Simulation summary

1. Al₂InGaTe₂Se₂ (space group #5): AM05 formation energy per atom -0.32 eV per atom
2. ThRhSi3 (space group I4mm), Zn substituting for Si (4-fold site), 1 in 15: DFT-PBEsol substitution energy 0.54 eV